Calculated properties

Ti2CaSrO6 in #121, (100) surface plane, 5.4 Å film by DFT (PBEsol) -> valence band maximum below the vacuum level 5.7 eV
Bi4Sb2Se9, sheet by DFT (PBEsol) -> valence band maximum below the vacuum level 5.6 eV
Ga2InAs3 in #44, (010) surface plane, 6.2 Å film by r2SCAN meta-GGA -> valence band maximum below the vacuum level 5.2 eV
Si2GeC in #115 by DFT (PBE) -> electronic DOS in a window of about ±0.4 eV centered on the Fermi energy 0.190 states/eV per atom
MnNi2Al in Fm-3m, (110) surface, 8.1 Å film by DFT (PBEsol) -> surface energy 2.0 J/m²
Al3GaAs3Sb in #8, (010) surface plane, 10.2 Å film by PBE+D3(BJ) (remark: doubtful: it includes the strain energy of another functional's geometry) -> surface energy 0.9 J/m²
KCuH3 in I4/mcm, Rb substituting for K, 1 in 8 by DFT (PBE) (remark: doubtful: it includes the strain energy of another functional's geometry) -> ΔE_sub 0.2 eV
MoVSSe3 in P3m1, P substituting for Se (site 1 of 3), under -1% of biaxial strain in the (0001) plane, 16.7% P by DFT-LDA -> electronic DOS in a window of about ±0.4 eV centered on the Fermi energy 0.273 states/eV per atom, total spin moment per cell 0.001 Bohr magnetons, maximum site-projected spin moment 0.000 Bohr magnetons, spin polarisation in the vicinity of the Fermi level -11.22 %
InI, (001) film, about 12 Å thick, with Au for the outermost In by HSEsol -> calculated minimum vertical band gap 1.773 eV
CoMnF4, (100) film, about 10 Å thick ({110} on the underlying tetragonal axes), with Br for the outermost F by DFT (PBEsol) -> electronic DOS in a window of about ±0.2 eV centered on the Fermi energy 0.439 states/eV per atom, spin polarisation in the vicinity of the Fermi level -44.21 %, maximum site-projected spin moment 4.150 Bohr magnetons
ordered Pt2Ge0.25Si0.75 in #6 by DFT-LDA -> ΔHf -0.6 eV per atom
AuSrSi3 in #107, (100) surface plane, 6.6 Å film by r2SCAN meta-GGA -> work function Φ 4.0 eV
BiSbSe2Te, Si-on-Sb substitution in a sheet, 1 in 7 by DFT-LDA (remark: doubtful: the moment doesn't fit the electron count, so bands are partly filled on this k-mesh) -> total spin moment per cell 0.589 Bohr magnetons, maximum site-projected spin moment 0.099 Bohr magnetons
WSnTeSe3 in C2/m by DFT-LDA -> electronic DOS in a window of about ±0.4 eV centered on the Fermi energy 0.470 states/eV per atom
AlIn4GaTe3Se3, sheet by DFT (PBEsol) -> mixing enthalpy ΔH_mix with respect to In5GaTe3Se3 and Al5GaTe3Se3 in the same 2D structure -0.045 meV/atom
TaP in I41md, (110) surface, 8.3 Å film by r2SCAN meta-GGA -> avg. NN distance rNN 2.471 Å, film thickness t from the outermost nuclear positions 7.319 Å, minimum interatomic distance 2.368 Å
BiS2 in #12, (001) surface plane, 13.2 Å film by r2SCAN meta-GGA -> electron affinity χ 3.7 eV
Al2MgS4 in #166, sheet, 2 layers by PBE+D3(BJ) -> avg. NN distance rNN 2.259 Å, thickness d from the bottommost to the topmost atom 21.15 Å, average layer-to-layer distance 12.13 Å
Al3GaPAs3 in #8 by SCAN -> calculated band gap Eg 1.7 eV
SnSiGe2 in I212121 by PET-MAD-S 1.6 (machine-learned potential) -> ΔE_mix vs. P-4m2 SiGe3 and P-4m2 Sn3Si 22.63 meV/atom
WSeTe, sheet, under +1.2% of biaxial strain in its plane by HSE06@PBE -> calculated widest band gap in the vicinity of the Fermi level 1.884 eV, calculated ε(lowest unoccupied) − ε(highest occupied) 1.884 eV
ScCu2InO4 in C2/m, (010) surface, 4.9 Å film by DFT (PBEsol) -> valence band maximum below the vacuum level 4.4 eV
MoSe2, P substituting for Se in a sheet, 7.14% P by DFT (PBE) -> electron affinity χ 5.1 eV
MoWO2S2 in #187, neutral Mo-site vacancy, 24-atom cell by vdW-DF-C09 (remark: doubtful: the average over energy may be far from the value at the Fermi level itself, and can even change the other way) -> electronic DOS in a window of about ±0.4 eV centered on the Fermi energy 0.114 states/eV per atom
MgO in #216, (110) surface plane, 9.8 Å film by DFT (PBE) -> electron affinity χ 2.7 eV [experiment: MgO (Fm-3m): electron affinity = 1 eV]
SnGe3S2Te2 in #6 by DFT (PBEsol) -> average electron effective mass 0.17 m0
ordered PbSe0.6Te0.4 in #12, (100) surface plane, 12.9 Å film by DFT (PBE) -> avg. NN distance rNN 2.992 Å, film thickness t from the outermost nuclear positions 11.97 Å, minimum interatomic distance 2.854 Å
ordered Zr0.5Hf0.5C in #166, (10-10) surface plane, 3.8 Å film by DFT (PBEsol) -> valence band maximum below the vacuum level 3.6 eV
AgCo in #123 by r2SCAN meta-GGA -> electronic DOS in a window of about ±0.4 eV centered on the Fermi energy 0.576 states/eV per atom, spin polarisation in the vicinity of the Fermi level -53.68 %, maximum site-projected spin moment 2.051 Bohr magnetons
tetragonal scheelite VBiO4, (001) surface plane, 11.6 Å film by PET-OMat-S (machine-learned potential) -> surface energy 0.3 J/m²
Ag3Ni in #123, (110) surface plane, 4.0 Å film by SevenNet-l3i5 (machine-learned potential) -> surface energy 1.0 J/m²
ilmenite-type NbLiO3, (0001) surface plane, 9.5 Å film by DFT (PBE) -> valence band maximum below the vacuum level 6.9 eV